First-principles data

According to DFT (r2SCAN), vacancy-assisted platinum migration in AlTa₂C (space group P6₃/mmc, hexagonal) (Al-site substitutional–vacancy pair, vacancy also on the Al site) has a magnetic moment of Pt at the transition state of 0 μ_B, a relaxation volume ΔV_rel at the transition state of 3.4 Å³, a minimum Pt-Al distance at the transition state of 2.76 angstrom and a minimum Pt-Ta distance at the transition state of 2.80 angstrom.
According to DFT (r2SCAN), vacancy-assisted platinum migration in ZrC (zirconium monocarbide) (space group Fm3̄m, cubic) (C-site substitutional–vacancy pair, vacancy also on the C site) has a local magnetic moment on Pt in the most stable configuration of 0 μ_B, a ground-state relaxation volume of 17.6 Å³ and a shortest Pt–Zr interatomic distance in the most stable configuration of 2.52 angstrom.